Computed values

With r²SCAN+rVV10, we obtain for a shorted capacitor of wurtzite Al0.67Sc0.33N (0001) on Pt(111) and under Hf-ended HfN(111) (8 cation planes thick, ordered alloy with zigzag chains of the rarer cation, fcc Pt and rock-salt HfN strained to fit the film, abrupt single-domain model, polarized away from the top interface, planes counted from the interface that the polarization points away from) (remark: not checked against measurements) a PDOS of cation plane 7 at the Fermi level of 0.0094 per eV per cation and a PDOS of cation plane 8 at the Fermi level of 0.018 per eV per cation.
With harmonic transition-state theory on r²SCAN+rVV10//rev-vdW-DF2, we obtain for cleavage of Si2H6* to 2 SiH3* on Si-terminated tetragonal WSi2(112) at 8.0 nm⁻² Cl precoverage (simulation cell of 1.24 nm² in the surface plane) (remark: the same calculation in rev-vdW-DF2 missed its lab check on clean surfaces' barriers; the surface itself rearranges; the layer has a lower arrangement that the search missed; may include a further rebuilding of the surface; no saddle, and the path may rise further) a log₁₀ of the forward rate constant kf (s⁻¹) at 200 °C of -16.1, a log₁₀ of the forward rate constant kf (s⁻¹) at 300 °C of -10.7 and a log₁₀ of the forward rate constant kf (s⁻¹) at 400 °C of -6.9.
Calculations on Ni(EtCp)2 adsorbed on Al-terminated Ni2Al3(10-11) with rev-vdW-DF2 yield a change in zero-point energy upon adsorption of 0 eV, a q_Bader(ads) of -1.25 e, an adsorption-induced work function shift Δφ for a surface area of 1.93 nm² per adsorbate of 0.11 eV and a highest-frequency harmonic mode of the adsorbate of 3149 cm-1.
With HSE06, we obtain for an O vacancy with Mg in place of Hf beside it near the interface of amorphous HfO2 on amorphous In2O3 (0.6 Å into the amorphous In2O3 from interface 1) (remark: one site in one model; one charge is only metastable; a nearby site is lower; a lower state of another sort isn't counted; this method missed its lab check) an E(0/-1) − EV, with EV of amorphous In2O3 of 3.33 eV.
Calculations on the O interstitial at the a-SiO2/a-InGaZnO4 interface, structural model 2 (4.0 Å into the amorphous InGaZnO4 from interface 2, bonded to 2 In + 1 Zn at charge +2, bonded to 2 In + 1 Zn at charge -2, Fermi level at the VBM of amorphous InGaZnO4, against O2 molecules) with HSE06 (remark: one site in one model; the defect moves or rebonds away from this site; not checked against measurements) yield a formation energy of the +2 charge state of -1.11 eV, a formation energy of the +1 charge state of -0.68 eV and a formation energy of the 0 charge state of 0.51 eV.
Calculations on an N atom (in F2HN, which has no bond to the surface; bonded to H and 2 F; donating an H bond to F) of reacted NF3 (split into F2HN (with H from the slab, with no bond to the surface) and F (on Si)) on Si(110), with one H on each top Si atom (coverage 0.80 per nm²) with HSE06 ΔSCF on r²SCAN+rVV10 geometries (remark: not checked against measurements; other products may be lower; less sure, as electrons probably drifted into a level that the hole pulls down; a charge-transfer final state, so the main line may lie higher) yield a N 1s binding energy shift relative to N bonded to 3 F in gas-phase NF3 of -5.82 eV.
With ωB97M-V/SMD//B3LYP-D4, we obtain for the second intermediate in the aqueous cleavage of the Si-O bond of Si(OH)3-OC(O)CH3 (a cluster model of deposited SiO2) by HF (3 further explicit waters, etchant at 1 mol/L, associative path; at this point: adduct) a WBI(Si–O_leaving) of 0.44, an intrinsic atomic orbital (IAO) charge on the Si center of 1.94 e, a net atomic charge of the leaving O from IAO population analysis of -0.66 e and a WBI(Si–F, new bond) of 0.52.
With r2SCAN, we obtain for a Ga atom (neighbours O at 1.85, 1.87, 2.03 and 2.08 Å; H at 1.80 Å; nearest metal In at 3.20 Å; 1.8 Å from the defect) at an O vacancy holding one H (charge -1; as H on metal; the missing O was bonded to 2 In and 1 Ga; nearest metals Ga at 1.9 Å, In at 2.2 Å, In at 2.3 Å, In at 3.0 Å and In at 3.6 Å) in a-In-Ga-O (cation ratio In:Ga = 2:1) (remark: not checked against measurements; a learned potential made the glass; it may ionize in a larger cell; metals trap two of the electrons, and in HSE06 such forms are almost never as stable as charge +1; includes a lasting rearrangement of the glass; without the cell's charged background, about 0.2 eV higher per unit of positive charge; with the core hole its sign may differ) an initial-state Ga 1s core-level shift (CLS) from the mean Ga binding energy in the defect-free film of 0.71 eV and a ΔEB(Ga 1s, initial state) with respect to the same site in the defect-free cell of 0.58 eV.
With r²SCAN+rVV10//rev-vdW-DF2, we obtain for SiH2Cl2 adsorbed on Si-terminated IrSi(011) (axes b < a < c) precovered with 2.5 CH2CHCH2 per nm² (simulation cell of 1.57 nm² in the surface plane) (remark: the same calculation in rev-vdW-DF2 missed its lab check on clean surfaces; an adsorbed state may be short-lived) a change in adsorption energy relative to the clean surface (positive = weaker binding) of 0.12 eV.
With HSE06, we obtain for the point defect Ni_i in m-HfO2 (total spin moment of 1 μB in the -1 charge state and 0 μB in the -2 charge state) (remark: one charge is never the lowest (negative U)) a (-/2-) charge transition level above the VBM of 5.11 eV and a (-/2-) charge transition level below the CBM of 0.61 eV.
With r²SCAN+rVV10, we obtain for a tetragonal P4mm PbZr0.5Ti0.5O3(001) ferroelectric capacitor with Pd(001) electrodes under short-circuit boundary conditions (16 cation planes thick, ending in (Zr,Ti)O2 below and PbO above, ordered alloy, fcc Pd strained to fit the film, single domain, polarized toward the top interface, planes counted from the interface that the polarization points away from) (remark: not checked against measurements) an average cation charge from Bader analysis in cation layer 1 of 2.39 e, an average cation charge from Bader analysis in cation layer 2 of 1.41 e, an average cation charge from Bader analysis in cation layer 3 of 2.45 e, an average cation charge from Bader analysis in cation layer 4 of 1.40 e, an average cation charge from Bader analysis in cation layer 5 of 2.45 e and an average cation charge from Bader analysis in cation layer 6 of 1.40 e.
With finite-field PBEsol, we obtain for those unreacted O-H bonds that were held in place (6 per cell) around the step O-SiH3* + H2O → O-SiH2(OH)* + H2 (earlier: SiH3(NiPr2) binds at O-H and loses NiPr2 as HNiPr2) on Q³ α-cristobalite SiO2(101) surface (4.9 SiOH nm⁻²) (lateral cell size 1.6 nm²) (remark: not checked against measurements; each bond is taken as a local mode) a summed IR stretch intensity (before the step, E ⊥ surface) of 38 km/mol.